{"formula": "BiO4I", "sg": "Pca2_1", "xc": "r²SCAN+rVV10", "⟨V_Bader⟩(Bi) [Å^3]": 17.9, "⟨V_Bader⟩(I) [Å^3]": 14.8, "⟨V_Bader⟩(O) [Å^3]": 13.9}
{"formula": "Ba2SrPt2", "sg": "P4/mbm", "xc": "r2SCAN meta-GGA", "N(EF) with SOC [per eV per atom]": 0.30}
{"formula": "Al2Ga5Ag", "sg": "P1", "xc": "r2SCAN meta-GGA", "width of the hyperbolic region [eV]": 0.00, "mean interband ε″ (800–2500 nm)": 86}
{"formula": "NiNb6As2", "sg": "P-62m", "xc": "r2SCAN meta-GGA", "niobium 4d density of states at the Fermi energy per eV per niobium atom": 0.99, "nickel 3d density of states at the Fermi energy per eV per nickel atom": 0.73, "arsenic 4s density of states at the Fermi energy per eV per arsenic atom": 0.014, "arsenic 4p density of states at the Fermi energy per eV per arsenic atom": 0.12}
{"formula": "Bi2Au3K3", "sg": "R-3m", "xc": "r²SCAN+rVV10", "potassium 3p occupation number per atom": 6.0, "mean energy of the filled potassium 3p states measured from the valence band edge [eV]": -14.64, "gold 5d occupation number per atom": 9.8, "mean energy of the filled gold 5d states measured from the valence band edge [eV]": -3.66, "bismuth 6s occupation number per atom": 1.8, "mean energy of the filled bismuth 6s states measured from the valence band edge [eV]": -10.47}
{"formula": "Sr2ZnPtO6", "sg": "I4/m", "xc": "r2SCAN meta-GGA", "Curie temp. [K]": 177, "mean-field critical temperature [K]": 235, "Weiss temperature θW [K]": 235, "spin wave (SW) bandwidth WSW [meV]": 108}
{"formula": "RuReV4", "sg": "P4/mmm", "xc": "r2SCAN meta-GGA", "⟨V_Bader⟩(V) [Å^3]": 10.7, "⟨V_Bader⟩(Re) [Å^3]": 19.1, "⟨V_Bader⟩(Ru) [Å^3]": 18.3}
{"formula": "IrMnCuO6", "sg": "C2/c", "xc": "HSE06 hybrid DFT", "magnitude of the largest Mn magnetic moment within atomic spheres [μ_B]": 2.57, "magnitude of the largest Ir magnetic moment within atomic spheres [μ_B]": 1.09, "magnitude of the largest Cu magnetic moment within atomic spheres [μ_B]": 0.78, "magnitude of the largest O magnetic moment within atomic spheres [μ_B]": 0.22}
{"formula": "DySrSi4N7", "sg": "P6_3mc", "xc": "r2SCAN meta-GGA", "electron band mass [m0]": 0.48}
{"formula": "Zr3TiN", "sg": "C2/m", "xc": "r2SCAN meta-GGA", "volume scaling exponent of the magnetic moment": 2.67, "bulk modulus [GPa]": 111}
{"formula": "Fe7Ir", "sg": "I4/mmm", "xc": "r2SCAN meta-GGA", "magnitude of ms(Ir) with SOC [μ_B]": 0.72, "total spin moment (SOC included) [μB per formula unit]": 19.93}
{"formula": "NbRuRhIr", "sg": "Pmmm", "xc": "r2SCAN meta-GGA", "mean interband ε″ (800–2500 nm)": 39}
{"formula": "Sn4CuNi3Sr2", "sg": "P-4m2", "xc": "r2SCAN meta-GGA", "width of the hyperbolic region [eV]": 0.00, "mean interband ε″ (800–2500 nm)": 30}
{"formula": "UMg2K3S6", "sg": "C2/m", "xc": "r²SCAN shifted to the HSE06 gap", "lowest photon energy with direct absorption coefficient α_dir ≥ 1 μm⁻¹ [eV]": 3.57, "theoretical energy difference ΔE (absorption onset minus band gap) [eV]": 0.75, "lowest photon energy with direct absorption coefficient α_dir ≥ 10 μm⁻¹ [eV]": 3.86, "direct contribution to the absorption coefficient at 589 nm [per μm]": 0.00, "ideal solar conversion efficiency of a 0.5 micron thick PV cell without phonon-assisted absorption [%]": 1.7}
{"formula": "ScTaRuIr", "sg": "F-43m", "xc": "r2SCAN meta-GGA", "E_f [eV/atom]": -0.70}
{"formula": "Rb3BAsP", "sg": "Cc", "xc": "r²SCAN+rVV10", "mean atomic volume [Å3/atom]": 32.9}
{"formula": "BaTeSe2", "sg": "P2/m", "xc": "r²SCAN+rVV10 shifted to the HSE06 gap", "refractive index in the long-wavelength limit": 3.47, "electronic dielectric constant": 12.0, "index of refraction n for 589 nm light": 4.09, "birefringence in the long-wavelength limit": 1.645, "birefringence at 589 nm": 2.491, "lowest photon energy with direct absorption coefficient α_dir ≥ 1 μm⁻¹ [eV]": 1.28}
{"formula": "Al8Fe4Mg", "sg": "I4/mmm", "xc": "r2SCAN meta-GGA", "real dielectric function ε1(633 nm)": 0.00, "imaginary part of the dielectric constant at a wavelength of 633 nm": 15}
{"formula": "AlBiGeO5", "sg": "C2/c", "xc": "HSE06 hybrid DFT", "theoretical minimum direct band gap [eV]": 3.73, "theoretical Eg^SOC [eV]": 3.31, "theoretical SOC-corrected minimum direct gap [eV]": 3.33}
{"formula": "In2Pd9Zr", "sg": "P4/mmm", "xc": "r2SCAN meta-GGA", "⟨V_Bader⟩(Zr) [Å^3]": 12.3, "⟨V_Bader⟩(Pd) [Å^3]": 16.7, "⟨V_Bader⟩(In) [Å^3]": 14.8}
{"formula": "CaRh2Al", "sg": "P4/mmm", "xc": "r2SCAN meta-GGA", "calcium 3d density of states at the Fermi energy per eV per calcium atom": 0.19, "rhodium 4d density of states at the Fermi energy per eV per rhodium atom": 0.38, "aluminum 3p density of states at the Fermi energy per eV per aluminum atom": 0.27}
{"formula": "Ti2TeS6", "sg": "C2/m", "xc": "r²SCAN+rVV10", "bulk modulus divided by modulus of rigidity": 1.72, "longitudinal speed of sound [km/s]": 4.28, "transverse wave speed cT [km/s]": 2.45, "Debye sound velocity vD [km/s]": 2.72, "T_Debye [K]": 291, "amorphous limit of the lattice thermal conductivity [W m-1 K-1]": 0.66}
{"formula": "Pd2La2SbP", "sg": "P-6m2", "xc": "r2SCAN meta-GGA", "G [GPa]": 34.5, "Young's modulus E [GPa]": 92.2, "Poisson ratio (ν)": 0.34, "mass density [g/cm^3]": 7.59, "bulk modulus [GPa]": 89.9, "A^U": 0.15}
{"formula": "In8PtLa2", "sg": "P4/mmm", "xc": "r2SCAN meta-GGA", "lanthanum 5d density of states at the Fermi energy per eV per lanthanum atom": 0.49, "lanthanum 4f density of states at the Fermi energy per eV per lanthanum atom": 0.13, "platinum 5d density of states at the Fermi energy per eV per platinum atom": 0.19, "indium 5s density of states at the Fermi energy per eV per indium atom": 0.066, "indium 5p density of states at the Fermi energy per eV per indium atom": 0.25}